Crystal, Symmetry, Method, Formation energy from the elements [eV per atom]
Rb3Cu2FeCl9, C2/m, r2SCAN+U, -1.4